Computed values

ZrCo$_3$B (space group Pm$\bar{3}$m, No. 221) by LDA (remark: doubtful: the average over energy may be far from the value at the Fermi level itself, and can even change the other way) => density of states within about 0.2 eV of the Fermi energy 0.187 states/eV per atom
Cu$_3$AuAl$_4$ (space group P4/mmm, No. 123) by LDA => density of states within about 0.2 eV of the Fermi energy 0.318 states/eV per atom
AuCu$_2$In (space group P4/mmm, No. 123) by LDA => density of states within about 0.2 eV of the Fermi energy 0.267 states/eV per atom, mean Fermi velocity ⟨v$_F$⟩ 11.41 10⁵ m/s
HfRhSi$_2$ (space group Pmn2$_1$, No. 31), on the lattice of HfNiSi2 by r²SCAN => density of states within about 0.2 eV of the Fermi energy 0.330 states/eV per atom
NbW2AlN4 (space group P3m1) by PBEsol => density of states within about 0.2 eV of the Fermi energy 0.437 states/eV per atom
Ca$_2$AlN$_4$ (space group I4/mmm, No. 139), on the lattice of Ca2AlO4 by LDA => density of states within about 0.2 eV of the Fermi energy 0.778 states/eV per atom
BaPdCdGa (space group R3m, No. 160), +2% uniaxial strain along [0001] by HSE06 => density of states within about 0.2 eV of the Fermi energy 0.479 states/eV per atom, mean Fermi velocity ⟨v$_F$⟩ 6.179 10⁵ m/s, E$_{strain}$ 1.749 meV atom⁻¹, uniaxial stress (+ tensile, − compressive) 0.940 GPa
RhIn$_2$ (space group Fm$\bar{3}$m, No. 225) by LDA => density of states within about 0.2 eV of the Fermi energy 0.502 states/eV per atom, mean Fermi velocity ⟨v$_F$⟩ 8.643 10⁵ m/s
IrGa (space group P6$_3$/mmc, No. 194) by rMS-RPBEl => density of states within about 0.2 eV of the Fermi energy 0.220 states/eV per atom, mean Fermi velocity ⟨v$_F$⟩ 5.609 10⁵ m/s
LaEr$_2$In (space group P4/mmm, No. 123) by r²SCAN+SOC (remark: doubtful) => density of states within about 0.2 eV of the Fermi energy 2.172 states/eV per atom
AgPdCuSn (space group I$\bar{4}$m2, No. 119) by LDA => density of states within about 0.2 eV of the Fermi energy 0.358 states/eV per atom, mean Fermi velocity ⟨v$_F$⟩ 8.962 10⁵ m/s
InVSe2 (space group P-6m2), +1.5% shear strain between [0001] and [1-100] by WC => density of states within about 0.2 eV of the Fermi energy 0.558 states/eV per atom, mean Fermi velocity ⟨v$_F$⟩ 3.493 10⁵ m/s
L10 VPt, +2% biaxial strain in the (001) plane by PBEsol => density of states within about 0.2 eV of the Fermi energy 0.796 states/eV per atom, mean Fermi velocity ⟨v$_F$⟩ 3.987 10⁵ m/s, E$_{strain}$ 17.97 meV atom⁻¹, average of the two in-plane principal stresses (tension taken as positive) 9.372 GPa
Pt$_3$GeSi$_2$ (space group Cm, No. 8), on the lattice of Pt3PdSi2 by r²SCAN => density of states within about 0.2 eV of the Fermi energy 0.343 states/eV per atom, polarization-averaged intraband plasma energy 6.242 eV, orientationally averaged ρλ figure of merit 11.05 10⁻¹⁶ Ω m²
HfTi$_2$N$_2$ (space group Immm, No. 71) by HISS+SOC => density of states within about 0.2 eV of the Fermi energy 0.260 states/eV per atom
Fe$_2$NiSn (space group F$\bar{4}$3m, No. 216) by r²SCAN-L => density of states within about 0.2 eV of the Fermi energy 0.486 states/eV per atom, mean Fermi velocity ⟨v$_F$⟩ 4.915 10⁵ m/s, spin polarization around the Fermi energy -18.63 %, largest atomic spin magnetic moment 2.814 μB